Simulation summary

IrPTe, (100)-oriented film, roughly 10 angstroms thick, using the ordered phase's crystallographic axes, outermost tellurium atoms replaced by selenium by r²SCAN => DOS within ~0.2 eV of E<sub>F</sub> 0.366 states/eV per atom
BaCaPt (space group P4/nmm), (100) slab, 11.8-Å-thick slab by GGA-PBEsol => DOS within ~0.2 eV of E<sub>F</sub> 0.522 states/eV per atom
NbCu<sub>2</sub>Zn<sub>3</sub> (space group P4/mmm), (110) slab, 8.0-Å-thick slab by GGA-PBEsol => DOS within ~0.2 eV of E<sub>F</sub> 0.455 states/eV per atom
CoNiSi (space group Pnma), (001) slab, 14.0-Å-thick slab by LDA => DOS within ~0.2 eV of E<sub>F</sub> 0.909 states/eV per atom
Sc<sub>2</sub>PBi (space group P6<sub>3</sub>/mmc) by r²SCAN => DOS within ~0.2 eV of E<sub>F</sub> 0.428 states/eV per atom
MgPd<sub>2</sub>As (space group Cmcm) by r²SCAN => DOS within ~0.2 eV of E<sub>F</sub> 0.350 states/eV per atom
Pt<sub>2</sub>GeSi<sub>2</sub> (space group P2<sub>1</sub>/m), (010) slab, 5.4-Å-thick slab by HSE06 => DOS within ~0.2 eV of E<sub>F</sub> 0.257 states/eV per atom
Zr<sub>2</sub>NiCu (space group P2<sub>1</sub>/m) by mBEEF => DOS within ~0.2 eV of E<sub>F</sub> 0.740 states/eV per atom
SrZn<sub>2</sub>InGa (space group Imm2), (010) slab, 8.7-Å-thick slab by BLYP => DOS within ~0.2 eV of E<sub>F</sub> 0.442 states/eV per atom
La<sub>2</sub>CoPtGe<sub>4</sub> (space group Amm2), (110) slab, 7.6-Å-thick slab by vdW-DF => DOS within ~0.2 eV of E<sub>F</sub> 0.640 states/eV per atom, spin polarisation in the vicinity of the Fermi level -9.60 %, maximum atom-resolved spin moment 0.724 μ_B
LaYCu<sub>2</sub>Si<sub>2</sub> (space group P-3m1), (11-20) slab, 6.2-Å-thick slab by HSE06 (remark: doubtful: the cells may differ in a second way, such as a distortion that only some of them made, so their differences needn't come from the stated change) => DOS within ~0.2 eV of E<sub>F</sub> 0.548 states/eV per atom
Pt<sub>4</sub>In (space group Imma) by r2SCAN+D3(BJ)-ATM+SOC => DOS within ~0.2 eV of E<sub>F</sub> 0.615 states/eV per atom
Ta<sub>5</sub>W<sub>4</sub> (space group I4/mmm) by HSE06 => DOS within ~0.2 eV of E<sub>F</sub> 0.662 states/eV per atom
Ru3PtAl4 (space group R-3m), (11-20) surface, 10.5 Å film by rVV10 => DOS within ~0.2 eV of E<sub>F</sub> 0.542 states/eV per atom
Ta3NbMo2 (space group P4/mmm), (110) surface, 6.8 Å film by GGA-PBEsol (remark: doubtful) => DOS within ~0.2 eV of E<sub>F</sub> 1.012 states/eV per atom
cobalt (space group P6/mmm), (0001) slab, 4.0-Å-thick slab by LDA => DOS within ~0.2 eV of E<sub>F</sub> 1.505 states/eV per atom, spin polarisation in the vicinity of the Fermi level -65.13 %, maximum atom-resolved spin moment 1.824 μ_B, magnetocrystalline anisotropy K per atom (K > 0 for an easy axis) 0.184 meV atom⁻¹, areal magnetocrystalline anisotropy energy density of the film (easy axis positive) 1.145 mJ/m², orbital moment m<sub>orb</sub> of the most strongly magnetic element 0.070 μ_B
CuSn2 (space group Pnma), (001) surface, 11.7 Å film by r2SCAN+SOC (remark: doubtful) => DOS within ~0.2 eV of E<sub>F</sub> 0.487 states/eV per atom
Au<sub>2</sub>SnBi<sub>2</sub> (space group P2<sub>1</sub>/m) by GGA-PBEsol => DOS within ~0.2 eV of E<sub>F</sub> 0.390 states/eV per atom
CaMg<sub>3</sub>Zn (space group P2<sub>1</sub>/m), (001) slab, 7.8-Å-thick slab by GGA-PBEsol (remark: doubtful) => DOS within ~0.2 eV of E<sub>F</sub> 0.539 states/eV per atom
Mg<sub>2</sub>PtSn (space group P4/mmm), (110) slab, 4.4-Å-thick slab by HSE06 (remark: doubtful) => DOS within ~0.2 eV of E<sub>F</sub> 0.190 states/eV per atom
PtNi<sub>3</sub>Si<sub>4</sub> (space group P2<sub>1</sub>/m), (010) slab, 8.5-Å-thick slab by LDA => DOS within ~0.2 eV of E<sub>F</sub> 0.328 states/eV per atom
Ta<sub>2</sub>InSe<sub>2</sub>S<sub>2</sub> (space group Imm2), (100) slab, 5.1-Å-thick slab by r²SCAN => DOS within ~0.2 eV of E<sub>F</sub> 0.307 states/eV per atom
Mg<sub>7</sub>Pd<sub>2</sub>Ag (space group P3m1) by r²SCAN => DOS within ~0.2 eV of E<sub>F</sub> 0.388 states/eV per atom
AuAl (space group Pnma), (010) slab, 7.0-Å-thick slab by HSE06 (remark: doubtful) => DOS within ~0.2 eV of E<sub>F</sub> 0.258 states/eV per atom